DFT results

Cr3Si-type Nb3Sb, (1 0 0) face
functional: the study of adsorption in HSE06 (starting from r2SCAN's structures)
adsorption energy E_ads of S at the HSE06 level: -3.09 eV

Cu2BeSnTe4 (#121), (1 1 2) face
functional: the study of adsorption in HSE06 (starting from r2SCAN+rVV10's structures)
adsorption energy E_ads of S at the HSE06 level: 0.39 eV

CaHg2Te3 (#9), (0 1 0) face
functional: the study of adsorption in HSE06 (starting from r2SCAN+rVV10's structures)
adsorption energy E_ads of S at the HSE06 level: 0.24 eV

Y2SiTe (#166), (10-14) face
functional: the study of adsorption in HSE06 (starting from r2SCAN+rVV10's structures)
adsorption energy E_ads of S at the HSE06 level: -1.86 eV

Pt4Cu3Al (I4/mmm), (114) surface
functional: the study of adsorption in HSE06 (starting from r2SCAN's structures)
adsorption energy E_ads of S at the HSE06 level: -1.244 eV

K5GeAs3 (Pnma), (100) surface
functional: the study of adsorption in HSE06 (starting from r2SCAN's structures)
adsorption energy E_ads of S at the HSE06 level: -1.24 eV

ZrNi4In (#216), (1 0 0) face
functional: the study of adsorption in HSE06 (starting from r2SCAN's structures)
adsorption energy E_ads of S at the HSE06 level: -2.34 eV

SrLa2Se4 (#122), (1 0 0) face
functional: the study of adsorption in HSE06 (starting from r2SCAN's structures)
adsorption energy E_ads of S at the HSE06 level: 0.04 eV

Pd3Ge (I4/mcm), (211) surface
functional: the study of adsorption in HSE06 (starting from r2SCAN's structures)
adsorption energy E_ads of S at the HSE06 level: -1.253 eV

BaPtAs2 (#63), (0 1 0) face
functional: the study of adsorption in HSE06 (starting from r2SCAN's structures)
adsorption energy E_ads of S at the HSE06 level: -0.079 eV

In2ZrSe3 (#11), (1 0 0) face
functional: the study of adsorption in HSE06 (starting from r2SCAN+rVV10's structures)
adsorption energy E_ads of S at the HSE06 level: 0.26 eV

Sc10Te19 (P42/n), (100) surface
functional: the study of adsorption in HSE06 (starting from r2SCAN+rVV10's structures)
adsorption energy E_ads of S at the HSE06 level: -0.45 eV

Cu33Ag7 (P1), (001) surface
functional: the study of adsorption in HSE06 (starting from r2SCAN's structures)
adsorption energy E_ads of S at the HSE06 level: -1.342 eV

orthorhombic zinc tin nitride (#33), (0 1 0) face
functional: the study of adsorption in HSE06 (starting from r2SCAN+rVV10's structures)
adsorption energy E_ads of S at the HSE06 level: -0.31 eV

BeTe (beryllium telluride) (#216), (1 1 0) face
functional: the study of adsorption in HSE06 (starting from r2SCAN's structures)
adsorption energy E_ads of S at the HSE06 level: 0.34 eV

La3InTe6 (Pnnm), (010) surface
functional: the study of adsorption in HSE06 (starting from r2SCAN+rVV10's structures)
adsorption energy E_ads of S at the HSE06 level: -0.84 eV

ThCu4Ag (F-43m), (110) surface
functional: the study of adsorption in HSE06 (starting from r2SCAN's structures)
adsorption energy E_ads of S at the HSE06 level: -2.223 eV

Ag3BiSe4 (#12), (0 0 1) face
functional: the study of adsorption in HSE06 (starting from r2SCAN+rVV10's structures)
adsorption energy E_ads of S at the HSE06 level: 0.16 eV

Ca2Ge (Pnma), (001) surface
functional: the study of adsorption in HSE06 (starting from r2SCAN+rVV10's structures)
adsorption energy E_ads of S at the HSE06 level: -2.19 eV

Zr5TiN6 (#12), (1 0 1) face
functional: the study of adsorption in HSE06 (starting from r2SCAN's structures)
adsorption energy E_ads of S at the HSE06 level: -3.18 eV

CaIrGa3 (Pm-3m), (110) surface
functional: the study of adsorption in HSE06 (starting from r2SCAN's structures)
adsorption energy E_ads of S at the HSE06 level: -1.965 eV

CaZrPt2As2 (#194), (10-14) face
functional: the study of adsorption in HSE06 (starting from r2SCAN's structures)
adsorption energy E_ads of S at the HSE06 level: -1.753 eV

lautite (CuAsS), (1 0 0) face
functional: the study of adsorption in HSE06 (starting from r2SCAN's structures)
adsorption energy E_ads of S at the HSE06 level: 0.77 eV

3C-silicon carbide (#216), (1 1 0) face
functional: the study of adsorption in HSE06 (starting from r2SCAN's structures)
adsorption energy E_ads of S at the HSE06 level: -1.42 eV